First-principles data

compound & case & method & remark & result \\
\hline
HfO2:Sc (Pca2₁, 6.25% cation-site substitution, 1.56% of O sites vacant for charge balance) & (111) layer strained biaxially by +1%, random alloy modelled by a single Hf30Sc2O63 SQS, no domain walls, long axis as 1 and polarization direction as 3, fluorite taken as the nonpolar reference & r2SCAN+rVV10 & not checked against measurements & second-order elastic constant C11 365 GPa; second-order elastic constant C22 397 GPa; second-order elastic constant C33 400 GPa; second-order elastic constant C23 126 GPa; second-order elastic constant C13 104 GPa; second-order elastic constant C12 138 GPa \\
otherwise H-terminated Si(110) & band of the twist of SiH2 bonded to two Si (mixed with the rock of SiH3 bonded to Si; one mode per cell) at the reacting site after the step Si2H6(g) → Si2H5* + H* (at two bonded surface atoms (bare Si and bare Si)), in-plane cell area of 1.3 nm² & r2SCAN+rVV10 & the product may have lower forms & ω_harm 705 cm⁻¹; harmonic frequency with H replaced by D 514 cm⁻¹ \\
α-cristobalite SiO2(101) with 4.9 single silanols per nm² & band of the C-C stretch of CH bonded to two C and Hf (2 modes per cell) at the reacting site after the step O-H* + HfCp(NMe2)3 → O-Hf(C5H5)(NMe2)2* + HNMe2, 1.6 nm² cell & r2SCAN+rVV10 & the product may have lower forms & bond length averaged over the stretching bonds 1.416 Å; longitudinal interatomic force constant (Cartesian IFC) of the bond 29.0 eV/Å²; band composition (share of the assigned motion) 71 % \\
hydrogenated amorphous carbon (a-C:H) with 36% H (modelled as C96H54) & reaction C=C + H2O → C(OH)-CH of one molecule with one C=C bond, at one 1.37 Å bond picked for a low product, with the attacked C bonded to 1 H and 2 C, and the double bond's other C to 3 C at angles of 108° and 127° to the bond, at the transition state & r2SCAN+rVV10 & the glass is a bond-switching model & partial-Hessian imaginary frequency (remaining host atoms fixed) 807 cm⁻¹; distance from the attacked C to the double bond's other C 1.53 Å; distance of the molecule's oxygen atom from the attacked carbon atom 1.55 Å; interatomic distance between the reacting molecule's O and the migrating H 1.07 Å; distance from the double bond's other C to the transferred H 1.78 Å \\